Task: estimate the r2SCAN result for shear displacement of 1/2[1-10] across the (110) slip plane in ruthenium in Fm-3m.
Answer: length of the slip vector, b 2.677 Å

Q: What does r2SCAN-D4//ωB97X-D3(BJ) give for the gas-phase dissociative electron attachment e⁻ + IrMe(CO) → IrMe⁻ + CO (remark: not checked against measurements)?
A: The thermochemical threshold at 0 K is 1.52 eV.

Task: estimate the HSE06 ΔSCF on r2SCAN+rVV10 geometries result for a C atom (in C2H5O; bonded to 2 H, O and C) of reacted Si(OEt)4 (split into C6H15O3Si (on O) and C2H5O (on Si)) on dehydrated amorphous SiO2 with strained, exposed Si sites and 1.4 free OH/nm² (surface coverage 0.69 nm⁻²) (remark: not checked against measurements; one small patch, and a learned potential made the glass; the surface is metastable, as it has a lower form; other products may be lower).
Answer: core-level C 1s binding-energy shift (relative to C bonded to 2 H, O and C in gaseous Si(OEt)4) 0.24 eV

Task: estimate the rev-vdW-DF2 result for CH2 adsorbed on Cl-precovered (5.4 nm⁻²) Si-terminated CoSi2(111) (periodic surface cell of 1.12 square nanometres) (remark: the surface itself rearranges; the layer rearranges into a lower form than its reference).
Answer: shortest C-Si distance (adsorbate C, surface Si) 1.81 Å, shortest C-Co distance (adsorbate C, surface Co) 2.11 Å and maximum C-H bond length within the adsorbate 1.10 Å

Task: estimate the B3LYP-D4/C-PCM result for the cleavage of the Si–Si bond in the Si cluster model SiH(SiH3)2-SiH3 by H3PO4 in water (direct reaction in 1 M etchant without forming an adduct, 3 extra explicit solvent waters) (remark: this method missed its lab check).
Answer: ΔG at 25 °C from the lower to the upper of the two points defining the ωB97M-V barrier 159.9 kJ mol⁻¹

Task: estimate the r2SCAN result for Ag→Al substitution (Ag in place of Al) at the Σ3 (112)[1-10] symmetric tilt GB in CsCl-structure RuAl (0.87 nm² per solute atom) (remark: not checked against measurements; a lower, rearranged form isn't counted; the host has moments that may be an artifact).
Answer: Rice-Wang change in work of separation per solute atom, solute left in its as-cleaved position (negative if embrittling) -1.16 eV, ΔW_sep (solute at its as-cleaved surface site) -0.21 J/m^2 and free-surface segregation energy ΔE_seg^FS in RuAl, relative to the solute on a substitutional bulk site, with the solute where cleavage leaves it (negative = segregation favored) -1.79 eV

Task: estimate the PBE0-D3(BJ)//ωB97X-D3(BJ) result for the gas-phase dissociative ionization e⁻ + iPrCp → C8H10⁺ (SMILES CC(C)C1=CC=C[C]1) (rearranged) + H + 2 e⁻ (parent molecule: isopropylcyclopentadienyl radical) (remark: not checked against measurements).
Answer: thermochemical threshold at 0 K 11.85 eV

Task: estimate the r2SCAN result for an O atom (bonded to 2 Ga and 1 Zn; 3.69 Å from the defect) at interstitial H (charge +1; as a hydroxyl; nearest metals Ga at 2.5 Å, In at 2.7 Å, Zn at 3.0 Å, In at 3.2 Å and Ga at 3.6 Å) in amorphous InGaZnO4 generated with a cooling rate of 270 K/ps (remark: not checked against measurements; a learned potential made the glass; without the cell's charged background, about 0.2 eV higher per unit of positive charge; with the core hole its sign may differ).
Answer: initial-state contribution to the O 1s binding energy shift from the average over O atoms in the defect-free film 0.28 eV and O 1s binding energy shift in the initial-state approximation, relative to the same atom without the defect 0.28 eV

Q: What does TASK on r2SCAN geometries give for β-Ga2O3 (C2/m) with F on 1.11% of the O sites (6.3×10²⁰ cm⁻³) (periodic array of neutral dopants, site beside 3 Ga (1 of them tetrahedral), at the undoped r2SCAN lattice, site symmetry m, no spin-orbit coupling) (remark: not checked against measurements; another form is close in energy, and other methods may prefer it)?
A: The rms electron–impurity matrix element times supercell volume at momentum transfer 0.56 Å⁻¹, 0.92 eV from the band edge is 55 eV Å³.

Task: estimate the r2SCAN ΔSCF result for the (v_O + v_Zr) complex in monoclinic zirconia in P21/c (charge -2, on the O site with 3 Zr at 2.05 to 2.16 Å, atom: Zr with 6 O at 1.93 to 2.27 Å, 2.3 Å from the defect) (remark: such values missed their lab check, which had only other elements).
Answer: change in zirconium 3d binding energy from its perfect-crystal value -0.45 eV, initial-state contribution to the Zr 3d core-level shift relative to the perfect crystal -0.47 eV and core-hole screening component of the zirconium 3d XPS chemical shift vs. the defect-free crystal 0.02 eV

Q: What does harmonic transition-state theory on rev-vdW-DF2 give for the elementary step AlHI2* + * → AlHI* + I* on Cu(111) (remark: this method missed its lab check on barriers)?
A: The log10 k_fwd (s⁻¹) at 200 °C is 11.8, the log10 k_fwd (s⁻¹) at 300 °C is 11.9, the log10 k_fwd (s⁻¹) at 400 °C is 12.0 and the log10 of the reactive sticking coefficient at 300 °C is 0.0.

Task: estimate the PBE0-D3(BJ)//ωB97X-D3(BJ) result for the gas-phase dissociative electron attachment e⁻ + InMe2Et → InMe2 + C2H5⁻ (remark: not checked against measurements).
Answer: thermochemical threshold at 0 K 2.73 eV

Task: estimate the optB88-vdW//rev-vdW-DF2 result for SiCl2F* ⟶ SiClF* + Cl* at the Ni-terminated (100) facet of δ-phase Ni2Si (lattice constants b < a < c) (remark: not checked against measurements).
Answer: energy of reaction with all species adsorbed separately -0.02 eV

Task: estimate the r2SCAN+rVV10 with PBEsol's Born charges and ε∞ result for a perovskite-type SrTiO3/BaTiO3 superlattice with (001) interfaces (1 and 3 cation planes in turn, stress-free, space group Cm, pseudocubic axes a ≤ b, single domain at 0 K and fixed strain) (remark: this method missed its lab check; functionals disagree over twofold along one direction; the cell is polar, so this may be a frozen ferroelectric's response; omits the quantum motion that keeps real SrTiO3 non-polar).
Answer: average total (electronic + ionic) dielectric constant 68.1, ε_⊥(ω = 0) normal to the layers 58.9, ε_s along a 72.7, b-axis static k value 72.7 and static dielectric tensor component ε_cc 58.9

Q: What does r2SCAN+rVV10 give for the band of the torsion of OH bonded to Hf (3 modes per cell) on hydroxylated (-111) surface of monoclinic HfO2 with 2.3 terminal OH/nm², 2.3 bridging OH/nm² and 2.3 H2O/nm² (slab model with a cell area of 1.3 nm²) (remark: such values missed their lab check in r2SCAN+rVV10)?
A: The intensity-weighted mean harmonic frequency is 574 cm⁻¹ and the harmonic vibrational frequency upon H-to-D isotopic substitution is 422 cm⁻¹.

Q: What does HSE06 on r2SCAN geometries give for a Ga atom (bonded to 5 O; 3.41 Å from the defect) at an O vacancy holding one H (charge -1; as H on metal; the missing O was bonded to 3 Ga; nearest metals Ga at 1.6 Å, In at 1.8 Å, Ga at 2.1 Å, Ga at 3.1 Å and Ga at 3.4 Å) in amorphous In-Ga-O with In:Ga = 1:5 (remark: such values missed their lab check; a learned potential made the glass; metals trap two of the electrons, and in HSE06 such forms are almost never as stable as charge +1)?
A: The nuclear quadrupole coupling constant C_Q of ⁷¹Ga is 12.8 MHz.